With DFT-r2SCAN, we obtain for Sr<sub>5</sub>Pt<sub>2</sub>In (space group I4/mcm, No. 140) a V<sub>zz</sub> at the Pt nucleus of -18.0 ×10²¹ V/m² and an asymmetry parameter η of the Pt EFG tensor of 0.07.